Calculated properties

Q: What does r²SCAN give for Ca₃Ce₂NpN₆ (C2/m, No. 12)?
A: The number of 5f electrons per neptunium atom in filled states is 3.8, the occupied Np 5f band centre relative to the VBM is -0.78 eV, the number of 2p electrons per nitrogen atom in filled states is 4.2 and the occupied N 2p band centre relative to the VBM is -2.29 eV.

Q: What does r²SCAN give for Y2Ag3Sn (Fmmm)?
A: The number of 4d electrons per yttrium atom in filled states is 2.1, the occupied Y 4d band centre relative to EF is -2.07 eV, the number of 4d electrons per silver atom in filled states is 9.8, the occupied Ag 4d band centre relative to EF is -5.00 eV, the number of 5s electrons per tin atom in filled states is 1.4 and the occupied Sn 5s band centre relative to EF is -7.67 eV.

Task: estimate the r²SCAN result for YScCr₂B₈ (Pmc2₁, No. 26).
Answer: number of 4d electrons per yttrium atom in filled states 2.1, occupied Y 4d band centre relative to EF -4.09 eV, number of 3d electrons per scandium atom in filled states 1.8, occupied Sc 3d band centre relative to EF -3.24 eV, number of 3d electrons per chromium atom in filled states 5.0 and occupied Cr 3d band centre relative to EF -2.67 eV

Q: What does r²SCAN+U give for InPuBr₄ (C2/c, No. 15)?
A: The number of 4p electrons per bromine atom in filled states is 5.3 and the occupied Br 4p band centre relative to the VBM is -2.37 eV.